YPdAlSi₂ in I4̄m2, no. 119 | HSE | density of states within about 0.2 eV of the Fermi level: 0.255 states/eV per atom
LaRh₂Si₂N in I4/mmm, no. 139, +3% biaxial strain parallel to (100) | r2SCAN+SOC | density of states within about 0.2 eV of the Fermi level: 0.375 states/eV per atom | energy relative to the unstrained cell: 24.29 meV/atom | mean in-plane stress, positive in tension: 7.893 GPa
A15 Ti3Ir in Pm-3n, +2.4% biaxial strain in the (001) plane | r²SCAN | density of states within about 0.2 eV of the Fermi level: 1.125 states/eV per atom | energy relative to the unstrained cell: 2.035 meV/atom | mean in-plane stress, positive in tension: 1.671 GPa
WTi₂C₃ in Amm2, no. 38 | r2SCAN+rVV10 | density of states within about 0.2 eV of the Fermi level: 0.608 states/eV per atom
TiNb in Imma, no. 74 | LAK | density of states within about 0.2 eV of the Fermi level: 1.612 states/eV per atom | mean Fermi velocity: 2.827 10⁵ m/s
Sc₃Ir₂In₃ in P6̄2m, no. 189 | HISS | density of states within about 0.2 eV of the Fermi level: 0.621 states/eV per atom
MoNbW2C2 in Pm | HISS | density of states within about 0.2 eV of the Fermi level: 0.333 states/eV per atom
Hf₂PtPd in Cmmm, no. 65 | SCAN | density of states within about 0.2 eV of the Fermi level: 0.781 states/eV per atom | mean Fermi velocity: 5.461 10⁵ m/s
RbIn₂ in Imma, no. 74 | HSE | density of states within about 0.2 eV of the Fermi level: 0.595 states/eV per atom | shear modulus (Hill average): 9.81 GPa | Young's modulus (Hill average): 25.38 GPa | Poisson's ratio (Hill average): 0.293 | longitudinal speed of sound in a polycrystal: 2.575 km/s | transverse speed of sound in a polycrystal: 1.392 km/s
L13 Pt₃Cu | LDA | density of states within about 0.2 eV of the Fermi level: 0.860 states/eV per atom
Cd₃SnS₄ in P4/mmm, no. 123 | GGA-PBEsol | density of states within about 0.2 eV of the Fermi level: 0.139 states/eV per atom | shear modulus (Hill average): 32.76 GPa | Young's modulus (Hill average): 85.95 GPa | elastic constant C11: 110.6 GPa | elastic constant C12: 72.32 GPa | elastic constant C13: 43.73 GPa
Pt₃Rh in P6₃/mmc, no. 194 | GGA-PBEsol | density of states within about 0.2 eV of the Fermi level: 1.943 states/eV per atom
Hf₂CCd in R3m, no. 160, keeping the Hf₂CSn lattice | LDA | density of states within about 0.2 eV of the Fermi level: 0.592 states/eV per atom | mean Fermi velocity: 3.254 10⁵ m/s
GaH3 in Immm, on the lattice of AlH3 | LAK | density of states within about 0.2 eV of the Fermi level: 0.063 states/eV per atom
VMnIn₂ in F4̄3m, no. 216 | GGA-PBEsol (remark: doubtful) | density of states within about 0.2 eV of the Fermi level: 0.693 states/eV per atom | mean Fermi velocity: 2.883 10⁵ m/s | spin polarisation near the Fermi level: -54.71 % | largest spin moment on one atom: 3.109 μB
NbTaAl2 in Cmmm | WC | density of states within about 0.2 eV of the Fermi level: 0.472 states/eV per atom | mean Fermi velocity: 4.747 10⁵ m/s
TiVAl₂ in I4/mmm, no. 139 | r²SCAN | density of states within about 0.2 eV of the Fermi level: 0.605 states/eV per atom | mean Fermi velocity: 3.771 10⁵ m/s | Drude plasma energy (mean over directions): 4.401 eV | Drude plasma energy (in the basal plane): 4.383 eV | Drude plasma energy (along c): 4.435 eV | resistivity times mean free path, ρλ (mean over directions): 11.95 10⁻¹⁶ Ω m²
Zr2SbS in R3m, on the lattice of Ti2SbS | HSE12s+SOC | density of states within about 0.2 eV of the Fermi level: 0.412 states/eV per atom | mean Fermi velocity: 6.554 10⁵ m/s
Rb₂MnI₅Br in I4mm, no. 107 | HSE | density of states within about 0.2 eV of the Fermi level: 0.154 states/eV per atom | spin polarisation near the Fermi level: 51.94 % | largest spin moment on one atom: 3.933 μB
Pt₂CuAl in Fm3̄m, no. 225 | optPBE-vdW | density of states within about 0.2 eV of the Fermi level: 0.466 states/eV per atom | mean Fermi velocity: 6.405 10⁵ m/s | energy relative to the P4/mmm structure: 36.61 meV/atom
Sr₂AgGa in Amm2, no. 38 | r2SCAN+D3(BJ) | density of states within about 0.2 eV of the Fermi level: 0.741 states/eV per atom | mean Fermi velocity: 4.212 10⁵ m/s
AuPt3 in Pmmm, on the lattice of RhPt3 | HSE12s | density of states within about 0.2 eV of the Fermi level: 0.882 states/eV per atom | mean Fermi velocity: 4.430 10⁵ m/s
W₂Nb₃C₅ in P6̄m2, no. 187, keeping the W₂Mo₃C₅ lattice | OFR2 | density of states within about 0.2 eV of the Fermi level: 0.480 states/eV per atom
InAu2Bi in Pm, at 8 GPa | HSE (remark: doubtful: it relaxed to a cell whose proportions differ from the given one's by over 8%) | density of states within about 0.2 eV of the Fermi level: 0.319 states/eV per atom | mean Fermi velocity: 10.26 10⁵ m/s
Ti₃Ir₂NiInAl₂ in Amm2, no. 38 | GGA-PBEsol | density of states within about 0.2 eV of the Fermi level: 0.385 states/eV per atom | shear modulus (Hill average): 85.43 GPa | Young's modulus (Hill average): 220.6 GPa | Poisson's ratio (Hill average): 0.291 | longitudinal speed of sound in a polycrystal: 5.597 km/s | transverse speed of sound in a polycrystal: 3.038 km/s
MgIr₃ in Imm2, no. 44, -2.25% biaxial strain parallel to (001) | HSEsol | density of states within about 0.2 eV of the Fermi level: 0.327 states/eV per atom | mean Fermi velocity: 7.601 10⁵ m/s | energy relative to the unstrained cell: 27.54 meV/atom | mean in-plane stress, positive in tension: -14.57 GPa
ScZrGe₂As₂ in P4mm, no. 99 | GGA-PBEsol | density of states within about 0.2 eV of the Fermi level: 0.504 states/eV per atom
TiNbZn₂ in P4/mmm, no. 123 | AM05 | density of states within about 0.2 eV of the Fermi level: 0.702 states/eV per atom | mean Fermi velocity: 3.889 10⁵ m/s
Ba₃SrN₄Br₂ in P1, no. 1 | HSE | density of states within about 0.2 eV of the Fermi level: 0.140 states/eV per atom
Zr₃AlC₂N₂ in P3m1, no. 156 | SG4 | density of states within about 0.2 eV of the Fermi level: 0.238 states/eV per atom
HfZrTa₂Ge₂ in I4mm, no. 107 | BLYP | density of states within about 0.2 eV of the Fermi level: 0.482 states/eV per atom
BaPdAs₂ in Cmcm, no. 63 | optPBE-vdW | density of states within about 0.2 eV of the Fermi level: 0.358 states/eV per atom